Ge2 Mo4 Y1 (Pnnm, #58) by PBEsol => shear elastic modulus 76 GPa, modulus of elasticity in tension 199 GPa
Co2 Ni3 O6 (C2/m, #12) by r2SCAN+U => shear elastic modulus 104 GPa, modulus of elasticity in tension 263 GPa
Ba2 Hf1 O6 Ta1 (Fm-3m, #225) by r2SCAN => shear elastic modulus 99 GPa, modulus of elasticity in tension 252 GPa
Au4 C3 Ta5 (R-3m, #166) by r2SCAN => shear elastic modulus 53 GPa, modulus of elasticity in tension 148 GPa
Ga4 In1 O15 Sc3 Ti1 Zn1 (C2, #5) by r2SCAN => shear elastic modulus 65 GPa, modulus of elasticity in tension 170 GPa
B3 Ni4 (C222_1, #20) by r2SCAN => shear elastic modulus 116 GPa, modulus of elasticity in tension 304 GPa
D023 TiAl3 (I4/mmm) by r2SCAN => shear elastic modulus 94 GPa, modulus of elasticity in tension 222 GPa; vs experimental value: TiAl3 (D0_22, I4/mmm): Young's modulus = 215.7 GPa; TiAl3 (tI8, I4/mmm): shear modulus = 93 GPa (polycrystal, average of single-crystal constants)
Sr2Ca7(O2)(OH)16 (C2/m) by r2SCAN => shear elastic modulus 17 GPa, modulus of elasticity in tension 43 GPa